{"formula": "SiO2 (amorphous, OH coverage 4.1 nm⁻²)", "case": "reaction O-H* + O-Y(OH)2* → (O)2Y(OH)* + H2O (condensation; following O-H* + YCp3 → O-Y(C5H5)2* + CpH and then O-Y(C5H5)2* + H2O → O-Y(C5H5)(OH)* + CpH and then O-Y(C5H5)(OH)* + H2O → O-Y(OH)2* + CpH; the grafted Y is bonded to two O and one OH of the surface), 1.45 nm² cell", "xc": "HSE06-D3(BJ)//r2SCAN+rVV10", "remark": "a surface group had already gained or lost an atom, unlike in the equation; may be largely strain; one patch of a glass that a learned potential made; the starting fragment isn't quite the equation's", "computed E_gap (thin slab, incl. surface states, after reaction, any gas product removed) [eV]": 6.56, "vacuum-aligned highest occupied eigenvalue of the slab in the final state without any gas-phase product [eV]": -8.03, "slab ε_LUMO referenced to the vacuum level (after the step, any evolved gas removed) [eV]": -1.47}